Computed values

Compound & Symmetry & Case & Functional & Remark & Result \\
\hline
C5 Nb1 Ta2 V2 & R-3m, No. 166 & Nb(V)^{0} center, 40-atom simulation cell & HISS & doubtful: the cells may differ in a second way, such as a distortion that only some of them made, so their differences needn't come from the stated change & density of states within about 0.4 eV of the Fermi level 0.284 states/eV per atom \\
Ag1 Au4 Sn1 & C2/m, No. 12 & - & r2SCAN & - & density of states within about 0.4 eV of the Fermi level 0.260 states/eV per atom; energy of mixing from Ag5Sn and Au5Sn in the C2/m structure -37.52 meV/atom \\
Ag1 Cu5 & P4/mmm, No. 123 & Cu(Ag)^{0} center, 54-atom simulation cell & HSE06 & - & density of states within about 0.4 eV of the Fermi level 0.229 states/eV per atom \\
Pt2 Te3 & R-3m, No. 166 & Sb(Pt) center (next to 3 Pt and 3 Te), 1 of 16 replaced & r2SCAN+D3(BJ) & - & density of states within about 0.4 eV of the Fermi level 0.357 states/eV per atom \\
Pd2 Sc2 Sn1 & P4/mbm, No. 127 & - & HSE06 & - & density of states within about 0.4 eV of the Fermi level 0.383 states/eV per atom \\
ordered ScTe0.5S0.5 & R3m, No. 160 & V(Te)^{0} center, 28-atom simulation cell & PBEsol & doubtful: the average over energy may be far from the value at the Fermi level itself, and can even change the other way & density of states within about 0.4 eV of the Fermi level 0.470 states/eV per atom \\
Fe2 Ge2 Y1 & I4/mmm, No. 139 & Al(Fe) center, 1 of 10 replaced & HSE06 & - & density of states within about 0.4 eV of the Fermi level 0.286 states/eV per atom; spin polarisation near the Fermi level -22.35 %; net spin moment of the cell 23.37 μB; largest spin moment on one atom 2.898 μB \\
A15 Mo3Ge & Pm-3n, No. 223 & - & r2SCAN & - & density of states within about 0.4 eV of the Fermi level 0.480 states/eV per atom \\
ordered RuGe0.5Si0.5 & Fm-3m, No. 225 & Ge(Ru)^{0} center, 32-atom simulation cell & optB86b-vdW & - & density of states within about 0.4 eV of the Fermi level 0.311 states/eV per atom \\
C7 Hf2 Nb2 Ta3 & R-3m, No. 166 & Si(C) center (next to 3 Nb and 3 Ta), 4.76% Si substitution & r2SCAN & - & density of states within about 0.4 eV of the Fermi level 0.295 states/eV per atom \\
Ga1 N2 Zr3 & P63/mmc, No. 194 & - & HSE06 & - & density of states within about 0.4 eV of the Fermi level 0.350 states/eV per atom \\
Ag2 Al3 Cu2 & R3m, No. 160 & V(Cu)^{0} center (next to 6 Al and 6 Cu), 28-atom simulation cell & HSE06 & - & density of states within about 0.4 eV of the Fermi level 0.235 states/eV per atom \\